trigonal Ag8Pd [P-3m1, No. 164] by HSEsol -> computed band gap 0.0 eV
ScInSi2O7 [Imma], -2% biaxial strain in the (001) plane by HSE12s -> computed band gap 5.1 eV